DFT results

Compound  Space group  System  Functional  Remark  Result
amorphous indium-zinc oxide (5:1 In:Zn)  -  Zn atom (neighbours O at 1.89, 1.98 and 2.02 Å; H at 1.69 Å; nearest metal In at 2.88 Å; 1.69 Å from the defect) at interstitial H (charge -1; as H on metal; nearest metals Zn at 1.7 Å, In at 2.0 Å, Zn at 2.5 Å, Zn at 3.2 Å and In at 3.3 Å)  HSE06 ΔSCF on r²SCAN geometries  not checked against measurements; a learned potential made the glass; usually not the lowest form at this charge; without the cell's charged background, about 0.2 eV higher per unit of positive charge  Zn 2p binding energy relative to the average for zinc in the defect-free film -0.24 eV
Mo (molybdenum)  Im$\bar{3}$m  gallium impurity atom on the (110) facet, unreconstructed, with the step along [1-11], on the vicinal (5 4 -1) surface with terraces 11.5 Å wide, one Ga per 8.1 Å of step, with Ga in place of a top-layer Mo atom at the step's foot  GGA-PBEsol  converged only to about 0.04 eV  work function minus that of the bare surface -0.02 eV
diamond (carbon)  -  Mg$_{\mathrm{C}}$–Al$_{\mathrm{C}}$ pair, in its lowest form at each charge  HSE  -  lowest principal value of the elastic dipole tensor for q = +1, E$_F$ = E$_{VBM}$ (positive = expansive) 34.2 eV; elastic dipole tensor, middle principal component, q = +1, E$_F$ at VBM, positive if the defect expands the lattice 56.4 eV; largest elastic dipole eigenvalue at charge +1, Fermi energy at the valence-band maximum (positive if the lattice expands) 56.4 eV
the aqueous cleavage of the Ga-As bond of Ga(OH)2(H2O)-AsH2 (a cluster model of GaAs) by HF  -  6 further explicit waters, etchant at 1 mol/L, a path on which the metal first binds the new group  ωB97M-V/SMD//B3LYP-D4  this method missed its lab check; the metal has fewer neighbors than in many solids, so may react far more easily than its film; the metal may hold too few waters; ωB97M-V's barriers on metals are below measured ones  gas-phase electronic contribution to the activation free energy at 25 °C 112.6 kJ mol⁻¹; continuum solvation contribution to the Gibbs energy of activation at 25 °C -25.9 kJ mol⁻¹; ΔZPE‡ at 25 °C -13.9 kJ mol⁻¹; thermal enthalpy term ΔH‡_therm of the Gibbs energy of activation at 25 °C -0.6 kJ mol⁻¹; −TΔS‡ at 25 °C 2.2 kJ mol⁻¹
cassiterite (tin(IV) oxide)  -  Sc$_{\mathrm{Sn}}$, charge 0, spin 1/2, about Cs symmetry, nucleus: O with 2 Sn at 2.03 to 2.05 Å and 1 Sc at 2.09 Å, 2.95 Å from the atom with the most spin, mean of 2 alike  PBEsol on HSE06 geometries  -  isotropic hyperfine interaction with the oxygen-17 nucleus -2.45 MHz; anisotropic part b of the ¹⁷O hyperfine interaction (A∥ = a$_{iso}$ + 2b) -6.80 MHz; nuclear quadrupole coupling constant of ¹⁷O 4.36 MHz; Voronoi atomic spin population ρ 0.044 electrons
BH$_2$/Ir(111) with 1.9 acac nm⁻² preadsorbed  -  1.61 nm² cell, acac: acetylacetonate  r²SCAN+rVV10//rev-vdW-DF2  the same calculation in rev-vdW-DF2 missed its lab check on clean surfaces; the clean surface's cell may differ in width  change in E$_{ads}$ with respect to the pristine surface (positive = less strongly bound) 0.12 eV
amorphous GeS2  -  reaction Ge-S + NH3 → Ge-NH2 + H-S of one molecule with one Ge-S bond, at one 2.22 Å bond picked as typical, with the attacked Ge bonded to 4 S, and the leaving S to 2 Ge at an angle of 100° to the bond  r²SCAN on r²SCAN+rVV10 geometries  the same calculation in r2SCAN+rVV10 missed its lab check on reaction energies; a learned potential made the glass; other bonds change too  ΔE$_{rxn}$ (vs. free molecule + empty glass, negative = favourable) 1.04 eV
wurtzite gallium mononitride  -  H$_{\mathrm{i}}$–Sn$_{\mathrm{Ga}}$ pair, charge +1, spin 1/2, about Cs symmetry, nucleus: Ga with 4 N at 1.93 to 1.95 Å, 3.27 Å from the atom with the most spin, mean of 2 alike  DD-PBE0 on HSE06 geometries  this charge is never the stable one  e²qQ/h for ⁶⁹Ga 8.66 MHz; Voronoi atomic spin population ρ 0.007 electrons